## an isolated pair of neutral Zn and Se atoms, lowest electronic state found, relative to the separate atoms
scalar-relativistic LDA results
remark: not checked against measurements
interatomic potential at 0.6 Å: 893.7 eV
interatomic potential at 0.7 Å: 523.4 eV
interatomic potential at 0.8 Å: 293.9 eV
interatomic potential at 0.9 Å: 168.6 eV
interatomic potential at 1 Å: 100.2 eV
interatomic potential at 1.1 Å: 61.04 eV